We ran r2SCAN+U on C4 Fe3 O12 Rb1 (C2) and found that its nearest neighbours (C–O) is 1.25 Å, its nearest neighbours (Fe–O) is 1.96 Å and its nearest neighbours (Rb–O) is 2.66 Å.
We ran DFT (r2SCAN) on Se8 Ti4 V1 (C2/m) and found that its nearest neighbours (Ti–Se) is 2.52 Å and its nearest neighbours (V–Se) is 2.58 Å.
We ran r2SCAN+U on Ni1 O6 Te1 Zn2 (C2/c) and found that its nearest neighbours (Te–O) is 1.90 Å, its nearest neighbours (Zn–O) is 1.94 Å and its nearest neighbours (Ni–O) is 2.05 Å.
When Ca1 Ir4 Zn8 (I4/mmm) is calculated with DFT (r2SCAN), the nearest neighbours (Ir–Zn) is 2.56 Å and the nearest neighbours (Ca–Zn) is 2.79 Å.
We ran DFT (r2SCAN) on Mn1 Nb4 Si3 (I4/mcm) and found that its nearest neighbours (Mn–Mn) is 2.48 Å, its nearest neighbours (Si–Si) is 2.48 Å, its nearest neighbours (Mn–Si) is 2.50 Å and its nearest neighbours (Nb–Si) is 2.62 Å.
We ran DFT (r2SCAN) on Mg1 Pt1 Zn3 (P2_1/m) and found that its nearest neighbours (Zn–Zn) is 2.47 Å, its nearest neighbours (Pt–Zn) is 2.49 Å and its nearest neighbours (Mg–Pt) is 2.73 Å.
We ran r2SCAN+rVV10 on C10H10N2O4 (P-1) and found that its nearest neighbours (H–N) is 1.02 Å, its nearest neighbours (C–H) is 1.09 Å, its nearest neighbours (C–N) is 1.16 Å, its nearest neighbours (C–O) is 1.22 Å and its nearest neighbours (C–C) is 1.37 Å.
When Ag4Zn8In (Pmm2) is calculated with DFT (r2SCAN), the nearest neighbours (Zn–Zn) is 2.63 Å, the nearest neighbours (Ag–Zn) is 2.71 Å and the nearest neighbours (Zn–In) is 2.79 Å.
We ran r2SCAN+U+rVV10 on Na2Ni(C5O5)2·6H2O (P-1) and found that its nearest neighbours (H–O) is 0.97 Å, its nearest neighbours (C–O) is 1.23 Å, its nearest neighbours (Ni–O) is 2.01 Å and its nearest neighbours (Na–O) is 2.33 Å.
We ran DFT (r2SCAN) on Ga4 In2 La3 (C2/m) and found that its nearest neighbours (Ga–Ga) is 2.46 Å, its nearest neighbours (In–Ga) is 2.63 Å and its nearest neighbours (La–Ga) is 3.27 Å.
When At2 Ce2 Pb1 (P-3m1) is calculated with r2SCAN+rVV10, the nearest neighbours (Ce–Pb) is 3.21 Å and the nearest neighbours (Ce–At) is 3.37 Å.
We ran r2SCAN+U on Cu5 F8 (C2/m) and found that its nearest neighbours (Cu–F) is 1.91 Å.
We ran DFT (r2SCAN) on Pd7InS2 (I4/mmm) and found that its nearest neighbours (Pd–S) is 2.45 Å, its nearest neighbours (Pd–In) is 2.84 Å and its nearest neighbours (Pd–Pd) is 2.84 Å.
We ran r2SCAN+rVV10 on Ag1 F12 P2 (P-1) and found that its nearest neighbours (P–F) is 1.55 Å and its nearest neighbours (Ag–F) is 2.11 Å.
When In8 Mg2 Pd1 (P4/mmm) is calculated with DFT (r2SCAN), the nearest neighbours (Pd–In) is 2.79 Å, the nearest neighbours (In–In) is 3.17 Å and the nearest neighbours (Mg–In) is 3.23 Å.
We ran DFT (r2SCAN) on Nb1 Pt8 V2 (C2/m) and found that its nearest neighbours (V–Pt) is 2.62 Å, its nearest neighbours (Pt–Pt) is 2.70 Å and its nearest neighbours (Nb–Pt) is 2.77 Å.